DFT results

DFT-PBE run on AlGaZnO4 in R3m, -1.5% uniaxial strain along [11-20] finished: average transverse strain = 0.586 %
DFT-PBEsol run on Ta4OsFe2Ir in R-3m, -1.2% uniaxial strain along [0001] finished: average transverse strain = 0.438 %
DFT-PBE run on kesterite Cu2ZnSnSe4 in I-4, -1.5% uniaxial strain along [001] finished: average transverse strain = 0.573 %
DFT-PBEsol run on ordered In0.25Ga0.5Al0.25P in P-4m2, +4.5% uniaxial strain along [001] finished: average transverse strain = -1.395 %
DFT-PBE run on CoNiCu2 in Pmm2, +2% uniaxial strain along [100] (remark: doubtful) finished: average transverse strain = -0.678 %
DFT-PBEsol run on TlLuS2 in R-3m, +2% uniaxial strain along [0001] finished: average transverse strain = -0.526 %
DFT-PBEsol run on GaB3As2Sb2 in P3m1, +1.6% uniaxial strain along [0001] finished: average transverse strain = -0.184 %
DFT-PBEsol run on HfTiNbN3 in I4mm, +1% uniaxial strain along [110] finished: average transverse strain = -0.173 %
PBE+D3(BJ) run on HfSSe in P3m1, +1% uniaxial strain along [11-20] finished: average transverse strain = -0.181 %
DFT-PBE run on PtNiAl3 in P3m1, +0.8% uniaxial strain along [1-100] finished: average transverse strain = -0.215 %
DFT-r2SCAN run on Ag2Al3 in P-3m1, -1.5% uniaxial strain along [0001] finished: average transverse strain = 0.333 %
DFT-PBEsol run on ordered Zn0.5Hg0.5S0.5Se0.5 in R3m, -2% uniaxial strain along [11-20] finished: average transverse strain = 0.672 %
DFT-r2SCAN run on In5GaN6 in P3m1, -1% uniaxial strain along [11-20] finished: average transverse strain = 0.300 %
DFT-PBEsol run on ordered Sc0.75Al0.25N in P4/mmm, -2.4% uniaxial strain along [110] finished: average transverse strain = 0.539 %
DFT-PBE run on ordered Sr0.5Ca0.5CuSb in P-3m1, +2% uniaxial strain along [0001] finished: average transverse strain = -0.317 %
DFT-PBEsol run on ordered AlP0.5Sb0.5 in P3m1, -3% uniaxial strain along [11-20] finished: average transverse strain = 0.717 %
DFT (LDA) run on AlBAs2 in R3m, +1.5% uniaxial strain along [0001] finished: average transverse strain = -0.304 %
DFT-PBEsol run on Sr2TiSnO6 in I4/m, -1.6% uniaxial strain along [001] finished: average transverse strain = 0.496 %
DFT-r2SCAN run on ordered Zn0.5Cd0.5Ge0.5Si0.5O3 in R3, +2% uniaxial strain along [0001] finished: average transverse strain = -0.264 %
DFT-r2SCAN run on MnO2 in P4_2nm, -0.5% uniaxial strain along [110] finished: average transverse strain = 0.079 %
DFT-PBEsol run on YSc2InN4 in R-3m, -2.4% uniaxial strain along [0001] finished: average transverse strain = 0.532 %
DFT (LDA) run on Pb2TiSnO6 in P4mm, -1.2% uniaxial strain along [001] finished: average transverse strain = 0.297 %
rev-vdW-DF2 run on ordered W0.5Mo0.5Se0.75Te1.25 in P3m1, +1% uniaxial strain along [0001] finished: average transverse strain = -0.061 %
DFT-PBEsol run on LaFeSi in P4/nmm, +0.5% uniaxial strain along [110] finished: average transverse strain = -0.142 %